| formula | theory | hole self-trapping energy from the ab initio polaron equations [eV] | hole polaron level above the valence band maximum (polaron equations) [eV] | root-mean-square hole polaron radius [Å] | maximum atomic displacement around the self-trapped hole [Å] | electron self-trapping energy E_ST (ab initio polaron equations) [eV] | depth of the electron polaron eigenvalue below the CBM from the polaron equations [eV] |
|---|---|---|---|---|---|---|---|
| orthorhombic perovskite LaScO3 | PBEsol | 0.32 | 1.22 | 2.3 | 0.12 | 0.16 | 1.04 |